{"formula": "clean W(110) vs. a-Si3N4 bearing 4.3 NH2/nm² and 4.3 NH/nm²", "case": "initial uptake of TaCl5 after the inhibitor aniline (100 Pa; a full layer wherever it stays), precursor pressure of 10 Pa", "xc": "transition-state theory on r2SCAN+rVV10 (no better than guessing on published processes)", "remark": "this method missed its lab check on sticking probabilities; first steps on ideal surfaces, not a film's selectivity; one patch of a glass that a learned potential made; the slab has a lower form; this approach missed its lab check on selectivity; uptake on W(110) may be too high", "log10 of the uptake rate on W(110) over that on Si3N4 (250 °C)": 0.0, "log10 of the uptake rate on W(110) over that on Si3N4 (400 °C)": 0.0, "log10 of the uptake rate on W(110) over that on Si3N4 (550 °C)": 0.1}